| Crystal | Case | Method | Remark | Result |
|---|---|---|---|---|
| one He atom on free-standing monolayer 1H-MoSe2 with one Se vacancy in the upper face | in its physisorption well on the upper side | r2SCAN+rVV10 | - | height above the sheet's mid-plane 4.05 Å; lateral distance from the defect's centre 0.02 Å; Bader charge of He -0.01 e; shortest distance from the guest He to the sheet's Se 3.93 Å; largest displacement of an atom of the sheet 0.00 Å; net spin moment 0.00 μB |
| one Sc atom on free-standing monolayer 1H-MoTe2 with O in place of one Te of the upper face | where it lands from below | r2SCAN+rVV10 | this method missed its lab check | height above the sheet's mid-plane -3.58 Å |
| single Re atom on unsupported 1H-phase WSe2 monolayer with one substitutional O at an upper-face Se site | at the lowest-energy site | r2SCAN+rVV10 | a lower state that displaces an atom of the sheet isn't counted | height above the sheet's mid-plane 1.31 Å; Bader charge of Re 0.48 e; Hirshfeld moment of Re 0.17 μB; net spin moment 1 μB; shortest Re-O distance 1.98 Å; shortest Re-W distance 2.27 Å |